## Ga-Zn-O in the amorphous phase (Ga:Zn at. ratio 5:1), O atom (bonded to 3 Ga; to 2 Ga and 1 Zn without the defect; 3.23 Å from the defect) at interstitial H (charge -1; as a hydroxyl; nearest metals Ga at 2.4 Å, Ga at 2.5 Å, Ga at 2.5 Å, Ga at 2.6 Å and Zn at 2.6 Å)
r2SCAN results
remark: such values missed their lab check; a learned potential made the glass; metals trap two of the electrons; includes a lasting rearrangement of the glass
¹⁷O quadrupole coupling constant (C_Q): 5.70 MHz
electric field gradient asymmetry parameter: 0.45

## amorphous In-Zn oxide (In:Zn = 2:1), O atom (bonded to 4 In at 2.14 to 2.27 Å), defect-free, quenched sample 5
r2SCAN with semicore states results
remark: such values missed their lab check; a learned potential made the glass
¹⁷O quadrupole coupling constant (C_Q): 1.57 MHz